BEEF-vdW gives Au3AgSn3 (Cm, monoclinic) (on the lattice of Ni3AgSn3) a density of states N(E) averaged over approximately E_F ± 0.2 eV of 0.284 states/eV per atom. BEEF-vdW predicts that DyRuNi (Imma, orthorhombic) has a density of states N(E) averaged over approximately E_F ± 0.2 eV of 1.967 states/eV per atom, a spin polarization near the Fermi level of -60.66 % and a largest local magnetic moment (spin contribution) of 4.617 μ_B. DFT-HSE06 gives V4Pd (Fmmm) (at 12 GPa) a density of states N(E) averaged over approximately E_F ± 0.2 eV of 0.712 states/eV per atom, an arithmetic mean of the Voigt and Reuss shear moduli of 51.80 GPa, a VRH Young's modulus of 145.4 GPa, a ν (Hill average) of 0.404, a polycrystalline longitudinal sound velocity of 6.303 km s⁻¹ and a shear sound speed (polycrystalline) of 2.531 km s⁻¹. DFT-r2SCAN gives Zr4PtCu (I422, tetragonal) (-2% biaxial strain in the (100) plane) a density of states N(E) averaged over approximately E_F ± 0.2 eV of 1.002 states/eV per atom, an E_strain of 7.206 meV per atom and a mean in-plane stress σ_∥ (positive = tensile) of -2.903 GPa. HSE12s gives CrCoPt2 (P4/mmm, tetragonal) (+4.5% biaxial strain in the (001) plane) (remark: doubtful: it relaxed to a cell whose proportions differ from the given one's by over 8%) a density of states N(E) averaged over approximately E_F ± 0.2 eV of 0.499 states/eV per atom, a spin polarization near the Fermi level of 1.84 %, a largest local magnetic moment (spin contribution) of 3.825 μ_B, an E_strain of 182.4 meV per atom and a mean in-plane stress σ_∥ (positive = tensile) of -0.560 GPa. DFT-r2SCAN predicts that La5Ag4Cd (P4/mmm, tetragonal) (+1% biaxial strain in the (001) plane) has a density of states N(E) averaged over approximately E_F ± 0.2 eV of 0.914 states/eV per atom and a mean in-plane stress σ_∥ (positive = tensile) of 0.596 GPa. DFT (LDA) predicts that Hf3SSe3Te2 (Cm, monoclinic) (-2.25% uniaxial strain along [010]) has a density of states N(E) averaged over approximately E_F ± 0.2 eV of 0.141 states/eV per atom. DFT-r2SCAN gives FeNiAs (P-62m) (spins parallel) a density of states N(E) averaged over approximately E_F ± 0.2 eV of 0.498 states/eV per atom, a spin polarization near the Fermi level of -21.24 % and a largest local magnetic moment (spin contribution) of 2.860 μ_B. DFT-PBEsol gives Ta5W3 (P4/mmm) a density of states N(E) averaged over approximately E_F ± 0.2 eV of 0.907 states/eV per atom. r2SCAN+rVV10 gives NiSbSe4 (C2/m, monoclinic) a density of states N(E) averaged over approximately E_F ± 0.2 eV of 0.615 states/eV per atom. DFT (LDA) gives TaAl2C2 (P63/mmc, hexagonal) a density of states N(E) averaged over approximately E_F ± 0.2 eV of 0.247 states/eV per atom. DFT-HSE06 predicts that Co4PtCu (Pmm2) has a density of states N(E) averaged over approximately E_F ± 0.2 eV of 0.274 states/eV per atom, a spin polarization near the Fermi level of -12.44 % and a largest local magnetic moment (spin contribution) of 2.336 μ_B. optPBE-vdW gives Co2FeSi (Fm-3m) (+5.4% shear strain between [001] and [110]) (remark: doubtful: the average over energy may be far from the value at the Fermi level itself, and can even change the other way) a density of states N(E) averaged over approximately E_F ± 0.2 eV of 1.190 states/eV per atom. BEEF-vdW gives V3Mo2Cr4 (P-3m1, trigonal) (at 5 GPa) a density of states N(E) averaged over approximately E_F ± 0.2 eV of 0.585 states/eV per atom. r2SCAN+rVV10 gives Ni2AsI (R3m, rhombohedral) (at 1.5 GPa) a density of states N(E) averaged over approximately E_F ± 0.2 eV of 1.036 states/eV per atom and an avg. Fermi velocity v_F of 2.805 10⁵ m/s. mBEEF gives BaSrMnSbO6 (F-43m, cubic) a density of states N(E) averaged over approximately E_F ± 0.2 eV of 0.145 states/eV per atom, a spin polarization near the Fermi level of 100 % and a largest local magnetic moment (spin contribution) of 3.727 μ_B.